Calculated properties

Calculations on a (10-10)-oriented IrBaO3 surface (P6_3mc) (9.9 Å film) with HSEsol yield a near-Fermi-level density of states (DOS, window half-width ≈ 0.2 eV) of 0.302 states/eV per atom.
Calculations on GaBNP (C2/m) with HSE06+D3 yield a volume per atom of 13.9 Å3/atom.
Calculations on a neutral vacant Se site (site 2 of 3) in Zn5HgS3Se3 (Pmm2) (24-atom cell) with r2SCAN yield an average outward breathing displacement of the defect's nearest neighbours of -0.082 Å and a maximum change in position of a host atom of 0.855 Å.
With LDA, we obtain for Pb substituting for Ta in M'-YTaO4 (P2/c) (1 in 4) a M_tot per cell of 0.999 Bohr magnetons and a max. atomic spin moment m_s of 0.177 Bohr magnetons.
Calculations on a (001)-oriented CuAg4 surface (C2/c) (4.6 Å film) with PBEsol (remark: doubtful) yield a near-Fermi-level density of states (DOS, window half-width ≈ 0.2 eV) of 0.263 states/eV per atom.
Calculations on neutral antisite Hf on the Al sublattice in AlMoHf6 (C2/m) (32-atom cell) with mBEEF yield a near-Fermi-level density of states (DOS, window half-width ≈ 0.4 eV) of 1.067 states/eV per atom.
Calculations on a neutral Se interstitial in Hg3CdSeTe3 (Amm2) (32-atom cell) with HSE06 yield a calculated largest eigenvalue gap in the neighborhood of the Fermi level of 0.661 eV and a calculated HOMO-LUMO gap of 0.661 eV.
Calculations on SnIrRuMg (F-43m) with SG4 yield a near-Fermi-level density of states (DOS, window half-width ≈ 0.2 eV) of 0.388 states/eV per atom and a ⟨v_F⟩ of 6.574 10⁵ m/s.
Calculations on Ti substituting for Y (14-fold site) in MgY4Rh5 (P4/mmm) (1 in 16) with HSE06 yield a substitutional energy of 0.49 eV.
Calculations on a neutral vacant Al site in AlNaSe2 (C2/m) (32-atom cell) with PBEsol yield a M_tot per cell of 1 Bohr magnetons and a max. atomic spin moment m_s of 0.218 Bohr magnetons.
Calculations on a neutral vacant Ge site (site 1 of 2) in Sn5C3Ge2 (P3m1) (30-atom cell, from the pure elements) with PBEsol yield an energy of formation of -1.18 eV.
With LDA, we obtain for AuBiSbF12 (P1) a calculated bandgap energy of 0.00 eV.
With LDA, we obtain for the (110) surface of Ta2VFe (P4/mmm) (8.7 Å film) a net spin moment of 0.00 μB per atom.
With r2SCAN, we obtain for Cu2SiSe3 (Imm2) a near-Fermi-level density of states (DOS, window half-width ≈ 0.4 eV) of 0.112 states/eV per atom.
With WC, we obtain for an Ir dopant on an In site in zincblende InP (1 in 16) (remark: doubtful: it includes the strain energy of another functional's geometry) a substitutional energy of 1.53 eV.
Calculations on OsKF6 (R-3) with PBEsol yield a max. atomic spin moment m_s of 2.168 Bohr magnetons.
With PBEsol, we obtain for Ga4Al4As6BiSb (Pm) a density ρ of 4.917 g/cc, a mean NN distance of 2.482 Å, a cell length a of 7.129 Å, a b-axis lattice constant of 4.108 Å, a unit cell dimension c of 13.67 Å and a lattice parameter β (conventional cell) of 100.0 deg.
With TASK, we obtain for a sheet of Sb3AsS6 (remark: doubtful) a CBM depth below vacuum of 3.93 eV.
With r2SCAN+D3(BJ), we obtain for a Pb dopant on a Sn site in TaSnTiSe6 (P3m1) (1 in 4) a cell length a of 3.637 Å, a unit cell dimension c of 18.49 Å, a ⟨d_NN⟩ (dopant site, 6-fold coordination) of 2.737 Å and an atomic volume change ΔΩ/Ω_0 of 0.603 %.
Calculations on RhPt2Al3 (P4/mmm) with PBEsol yield a formation enthalpy of -0.98 eV per atom.
With BEEF-vdW, we obtain for a (110) slab of SnPd (about 10 Å thick) a work function Φ of 4.57 eV.
With HSE06, we obtain for a (100)-oriented CrNa2O4 surface (I-42m) (11.0 Å film) a calculated bandgap energy of 4.37 eV.
With HSE06, we obtain for Au10MoRe (Imm2) (remark: doubtful) a formation enthalpy of 0.33 eV per atom.
With HSEsol, we obtain for A15 CoV3 a near-Fermi-level density of states (DOS, window half-width ≈ 0.4 eV) of 0.533 states/eV per atom.